DFT results

Within HSE06 (relaxed in HSE06), interstitial O in amorphous InGaZnO4 of low density (5.53 g/cm³) (at a site where it rests at charge 0 as a peroxide ion, with O bonded to Zn at 2.09 Å, In at 2.12 Å, and O bonded to Zn at 2.14 Å, In at 2.15 Å) (remark: a learned potential made the glass; not checked against measurements, and a related check on crystals missed; one site in one model) is found to have an effective correlation energy U of -0.60 eV. Within TASK, missing O atom near the interface of a SiO2 film on Si(111) (2-coordinated site (all Si) in amorphous SiO2, 5.6 Å away from interface 2) (remark: one site in one model; the same calculation in HSE06 missed its lab check) is found to have an effective correlation energy U (charge +1) of -2.44 eV. Within TASK, O vacancy in the vicinity of the a-SiO2/a-Al2O3 interface (2-coordinated site (all Si) in amorphous SiO2, 3.1 Å away from interface 1) (remark: one site in one model; includes a wider rearrangement of the stack; the same calculation in HSE06 missed its lab check) is found to have an effective correlation energy U (charge +1) of -1.41 eV. Within HSE06 (relaxed in HSE06), N on O's site in amorphous In-Ga-Zn oxide (In:Ga:Zn = 4:2:3) (at an O site originally bonded to Ga at 1.89 Å, Ga at 1.92 Å, In at 2.29 Å, In at 2.30 Å) (remark: a learned potential made the glass; not checked against measurements, and a related check on crystals missed; one site in one model) is found to have an effective correlation energy U of -0.39 eV. the nitrogen-on-oxygen substitutional defect in amorphous indium-gallium-zinc oxide (In:Ga:Zn molar ratio of 1:4:1) (local environment of the original O: Zn–O 1.96 and 1.98 Å, Ga–O 2.02 Å, In–O 2.17 Å) was studied in DD-PBE0 (remark: a learned potential made the glass; not checked against measurements, and a related check on crystals missed; a single hole may be bound too weakly; one site in one model; includes a lasting rearrangement of the glass), where its effective correlation energy U equals -0.75 eV. a germanium vacancy close to the interface between SiO2 and Si0.75Ge0.25(001) strained to the Si lattice constant (0.5 Å into Si0.75Ge0.25 from interface 1, local environment 1 Ge + 3 Si) was studied in HSE06 (remark: one site in one model; includes a wider rearrangement of the stack; a lower state of another sort isn't counted; this method missed its lab check), where its effective correlation energy U (charge -1) equals -0.08 eV. Ga-on-Hf substitutional defect near the amorphous HfO2/amorphous InGaZn4O7 heterointerface (7-coordinated site (all O) in amorphous HfO2, 3.8 Å away from interface 1) was studied in TASK (remark: one site in one model; includes a wider rearrangement of the stack; not converged with the cell's size; its depth differs with its charge; the same calculation in HSE06 missed its lab check), where its effective correlation energy U (charge 0) equals -0.78 eV. Within HISS, the nitrogen-on-oxygen substitutional defect in amorphous indium-gallium-zinc oxide (In:Ga:Zn molar ratio of 2:3:1) (on a fourfold-coordinated O site with Ga (1.94, 2.06 Å) and In (2.23, 2.37 Å) neighbors in the defect-free host) (remark: a learned potential made the glass; not checked against measurements, and a related check on crystals missed; a single hole may be bound too weakly; one site in one model) is found to have an effective correlation energy U of -0.87 eV. O vacancy in the vicinity of the a-InGa3Zn2O8/a-Al2O3 interface (4-coordinated site (all Al) in amorphous Al2O3, 5.2 Å away from interface 1) was studied in HISS (remark: one site in one model; a lower structure may be missing; the same calculation in HSE06 missed its lab check), where its effective correlation energy U (charge +1) equals 0.03 eV. Within r2SCAN, the nitrogen-on-oxygen substitutional defect in amorphous indium-gallium-zinc oxide (In:Ga:Zn molar ratio of 1:2:1) (at an O site with original Ga–O bond lengths of 1.88, 1.93 and 1.98 Å) (remark: a learned potential made the glass; not checked against measurements, and a related check on crystals missed; a single hole may be bound too weakly; one site in one model; includes a lasting rearrangement of the glass) is found to have an effective correlation energy U of -0.39 eV. interstitial molecular O2 in amorphous indium zinc oxide (In:Zn = 1:3) (void-adjacent site where it sits as triplet O2 in charge state 0, one O not bonded to any metal, the other bonded to Zn at 2.27 Å) was studied in HSE06 (remark: a learned potential made the glass; not checked against measurements, and a related check on crystals missed; one site in one model; includes a lasting rearrangement of the glass), where its effective correlation energy U equals 0.75 eV. interstitial H near the interface of pseudomorphic Si on Si0.75Ge0.25(001) (depth 1.3 Å in Si (interface 1), bonded to 2 Si in charge state +1 and to 1 Si in charge state -1) was studied in r2SCAN (remark: one site in one model; the same calculation in HSE06 missed its lab check), where its effective correlation energy U (charge 0) equals -0.08 eV. Within HSE06, an O vacancy near the interface of amorphous SiO2 on amorphous InGaZnO4 (3.1 Å into the amorphous InGaZnO4 from interface 2, at a site bonded to 1 Ga + 1 In + 1 Zn) (remark: one site in one model; not converged with the cell's size; a lower structure may be missing; this method missed its lab check) is found to have an effective correlation energy U (charge +1) of -0.18 eV. Within HSE06, a Ga vacancy near the interface of Al2O3 on GaN(0001) (interface 1: Ga-polar GaN(0001) against Al2O3, site 6.1 Å into GaN with 4 N neighbours) (remark: one site in one model; the defect moves or rebonds away from this site; not converged with the cell's size; a broken-symmetry spin state; this method missed its lab check) is found to have an effective correlation energy U (charge +2) of 0.32 eV and an effective correlation energy U (charge +1) of -0.60 eV. interstitial molecular O2 in amorphous gallium zinc oxide (Ga:Zn = 1:2) (void-adjacent site where it sits as triplet O2 in charge state 0, one O not bonded to any metal, the other bonded to Zn at 2.48 Å) was studied in HISS (remark: a learned potential made the glass; not checked against measurements, and a related check on crystals missed; one site in one model; includes a lasting rearrangement of the glass), where its effective correlation energy U equals -0.01 eV. Within HISS, interstitial H near the interface of SiO2 on Si0.5Ge0.5(001) strained to Si (1.8 Å into the amorphous SiO2 from interface 1, bonded to 1 Si at charge +1, bonded to 1 Si at charge -1) (remark: one site in one model; the same calculation in HSE06 missed its lab check) is found to have an effective correlation energy U (charge 0) of 0.79 eV. Within r2SCAN, interstitial C near the interface of SiO2 with the polar 4H-SiC faces, (0001) and (000-1) (3.3 Å into the amorphous SiO2 from interface 1, the Si face, (0001), of 4H-SiC against SiO2, bonded to 1 O + 1 Si at charge +2, bonded to 1 O + 2 Si at charge -2) (remark: one site in one model; a lower electronic state wasn't relaxed; includes a wider rearrangement of the stack; the same calculation in HSE06 missed its lab check) is found to have an effective correlation energy U (charge -1) of 1.27 eV. Within HSE06, an interstitial O2 in amorphous InGaZnO_x (In:Ga:Zn = 1:3:2) (site bordering a void, geometry at charge 0: spin-triplet O2, both O atoms without metal bonds) (remark: a learned potential made the glass; not checked against measurements, and a related check on crystals missed; one site in one model) is found to have an effective correlation energy U of -0.01 eV. an O vacancy near the interface of orthorhombic Hf0.5Zr0.5O2(100) on amorphous SiO2 (2-coordinated site (all Si) in amorphous SiO2, 4.4 Å away from interface 1) was studied in HISS (remark: one site in one model; not converged with the cell's size; the same calculation in HSE06 missed its lab check), where its effective correlation energy U (charge +1) equals 0.10 eV. O-site N in amorphous Ga-Zn mixed oxide ([Ga]:[Zn] = 1:1) (in place of an O atom that had two Ga neighbors at 1.83 and 1.84 Å and one Zn neighbor at 1.98 Å) was studied in r2SCAN (remark: a learned potential made the glass; not checked against measurements, and a related check on crystals missed; a single hole may be bound too weakly; one site in one model; the holes would rather be in the valence band), where its effective correlation energy U equals 1.38 eV. a +2 charged peroxide defect (self-trapped holes) in amorphous indium gallium zinc oxide (In:Ga:Zn = 4:1:1) (on atoms within a few Å of an O site at the top of the valence band, originally bonded to Ga at 1.83 Å, Zn at 1.94 Å, Zn at 2.10 Å, In at 2.17 Å) was studied in HISS (remark: a learned potential made the glass; not checked against measurements, and a related check on crystals missed; a single hole may be bound too weakly; one site in one model; includes a lasting rearrangement of the glass; a lower form of another sort isn't counted), where its effective correlation energy U equals -1.25 eV. Within TASK, an O vacancy near the interfaces of Hf0.5Zr0.5O2 over SiO2 on Si(001) (2.3 Å into the amorphous SiO2 from interface 3, the second interface of SiO2 with Hf0.5Zr0.5O2, at a site bonded to 2 Si) (remark: one site in one model; includes a wider rearrangement of the stack; not converged with the cell's size; the same calculation in HSE06 missed its lab check) is found to have an effective correlation energy U (charge +1) of -1.63 eV. a threefold-coordinated Si atom bonded to two Ge and one O close to the interface between a HfO2/SiO2 bilayer and Si0.75Ge0.25(001) epitaxially strained to Si (Si0.75Ge0.25 side of interface 4, the lower (001) face of Si0.75Ge0.25 against SiO2, 0.4 Å in) was studied in HISS (remark: one site in one model; the same calculation in HSE06 failed its lab check on Si and SiC), where its effective correlation energy U (charge 0) equals 0.97 eV. Within TASK, an N vacancy near the interface of SiO2 on Si3N4 (0.3 Å into the amorphous Si3N4 from interface 2, at a site bonded to 3 Si) (remark: one site in one model; the same calculation in HSE06 missed its lab check) is found to have an effective correlation energy U (charge 0) of -1.38 eV.